DFT results

Calculations on trigonal CuLaMgP₂(11-20) surface (No. 156) (thickness t = 4.1 Å) with HSE06 hybrid DFT yield a calculated band gap of 1.9 eV. With optB88-vdW, we obtain for orthorhombic Pd₃Ti₂V₄ (No. 42) a calculated band gap of 0.0 eV.